{"formula": "CaCs2I4", "sg": "I4/mmm, no. 139", "xc": "r²SCAN+D3(BJ)", "mean atomic volume [Å³ per atom]": 50.4}